Simulation summary

MoGe3P5 (space group P63/mmc)
functional: r²SCAN+rVV10
net spin moment: 0.00 μ_B/atom

hexagonal B8 Mo3 Ti1 (space group P-6m2, No. 187)
functional: r²SCAN
density: 6.44 g/cm3
energy relative to the most stable decomposition products: 29 meV atom⁻¹
energy of cohesion: 6.51 eV per atom
DOS at EF: 0.27 per eV per atom

monoclinic Ba1 F6 Li1 Ru1 (space group P21/c, No. 14)
functional: r²SCAN
shear modulus: 18 GPa
Young's modulus: 47 GPa

hexagonal Mo1 Ru7 (space group P-6m2, No. 187)
functional: r²SCAN
calculated Eg: 0.00 eV

tetragonal Cl4 F1 Sb1 (space group I4/m, No. 87)
functional: G0W0 from r²SCAN (with r²SCAN's spin-orbit coupling added)
minimum vertical band gap from one-shot GW with spin-orbit coupling: 4.21 eV
calculated G0W0+SOC direct–fundamental gap difference: 0.20 eV

orthorhombic Ni2 O4 Pt1 (space group P2221, No. 17)
functional: r²SCAN+U
mean atomic volume: 10.9 Å³ per atom

tetragonal Al2 Co2 Ni1 (space group I4mm, No. 107)
functional: GGA-PBEsol
remark: the magnetic order is undecided
net spin moment: 0.19 μ_B/atom

trigonal Ag1 Pd2 S3 (space group P-3m1, No. 164)
functional: r²SCAN
formation energy: -0.32 eV per atom

trigonal Cu2 Se5 Ta2 (space group P312, No. 149)
functional: r²SCAN+rVV10
net spin moment: 0.00 μ_B/atom

orthorhombic Al2 Cu1 N4 P1 (space group Pmn21, No. 31)
functional: r²SCAN
shear modulus: 118 GPa
Young's modulus: 299 GPa

tetragonal Cu1 In5 Sr1 (space group P4mm, No. 99)
functional: r²SCAN
mean atomic volume: 25.6 Å³ per atom

tetragonal Co4 Ge6 La1 (space group I-42m, No. 121)
functional: r²SCAN
bulk modulus: 137 GPa